| crystal | space group | system | method | remark | result |
|---|---|---|---|---|---|
| trigonal Pt2Al3 | P-3m1 | Al vacancy, site of multiplicity 2 and symmetry 3m. | RPBE + dilute-defect thermodynamics | the same calculation in r2SCAN missed its lab check on diffusion in compounds | apparent defect formation energy at 300 °C, stoichiometric composition 1.85 eV; apparent defect formation energy at 300 °C, 0.2 at.% excess Al 2.49 eV; apparent defect formation energy at 300 °C, 0.2 at.% excess Pt 0.94 eV |
| orthorhombic Ni5Al3 | Cmmm | Al-on-Ni antisite, site of multiplicity 4 and symmetry ..2/m, with the a axis shorter than b | r²SCAN + dilute-defect thermodynamics | not checked against measurements | apparent defect formation energy at 300 °C, stoichiometric composition 1.36 eV; apparent defect formation energy at 300 °C, 0.2 at.% excess Al 0.93 eV; apparent defect formation energy at 300 °C, 0.2 at.% excess Ni 1.79 eV |
| orthorhombic HfAl | Cmcm | interstitial Hf, in an open site, not as a dumbbell, lowest such form found | r²SCAN + dilute-defect thermodynamics | not checked against measurements | apparent defect formation energy at 300 °C, stoichiometric composition 4.40 eV; apparent defect formation energy at 300 °C, 0.2 at.% excess Al 5.07 eV; apparent defect formation energy at 300 °C, 0.2 at.% excess Hf 3.73 eV |
| Al2Lu | Fd-3m | Lu vacancy | PBEsol + dilute-defect thermodynamics | the same calculation in r2SCAN missed its lab check on diffusion in compounds | apparent defect formation energy at 300 °C, stoichiometric composition 2.01 eV; apparent defect formation energy at 300 °C, 0.2 at.% excess Al 1.01 eV; apparent defect formation energy at 300 °C, 0.2 at.% excess Lu 3.00 eV |
| cubic Al3Lu | Pm-3m | Al vacancy | r²SCAN + dilute-defect thermodynamics | this method missed its lab check on diffusion in compounds | apparent defect formation energy at 300 °C, stoichiometric composition 1.31 eV; apparent defect formation energy at 300 °C, 0.2 at.% excess Al 1.75 eV; apparent defect formation energy at 300 °C, 0.2 at.% excess Lu 0.75 eV |
| hexagonal Pd2Si | P-62m | interstitial Si, Si-Si dumbbell on Si's site, oriented about ⟨001⟩ | RPBE + dilute-defect thermodynamics | not checked against measurements; the crystal distorts easily, so it may depend on the cell; may depend on the cell's size | apparent defect formation energy at 300 °C, stoichiometric composition 0.55 eV; apparent defect formation energy at 300 °C, 0.2 at.% excess Pd 1.51 eV; apparent defect formation energy at 300 °C, 0.2 at.% excess Si 0.00 eV |
| tetragonal Mo5Si3 | I4/mcm | Mo vacancy, site of multiplicity 4 and symmetry -42m | RPBE + dilute-defect thermodynamics | the same calculation in r2SCAN missed its lab check on diffusion in compounds | apparent defect formation energy at 300 °C, stoichiometric composition 1.00 eV; apparent defect formation energy at 300 °C, 0.2 at.% excess Mo 1.38 eV; apparent defect formation energy at 300 °C, 0.2 at.% excess Si 0.40 eV |
| tetragonal Ta2Si | I4/mcm | Si vacancy | RPBE + dilute-defect thermodynamics | the same calculation in r2SCAN missed its lab check on diffusion in compounds | apparent defect formation energy at 300 °C, stoichiometric composition 2.42 eV; apparent defect formation energy at 300 °C, 0.2 at.% excess Si 4.03 eV; apparent defect formation energy at 300 °C, 0.2 at.% excess Ta 0.19 eV |